Calculated properties

| formula | space group | system | functional | remark | E(α = 1 μm⁻¹) [eV] |
|---|---|---|---|---|---|
| calcite-type VBO3 | R-3c | gap: own, wavelength: 589, thickness: 500 | r2SCAN+U with independent particles and r2SCAN+U's gap, where absorption reaches 1 per μm | by direct transitions alone, 0.54 eV above the indirect gap | 1.67 |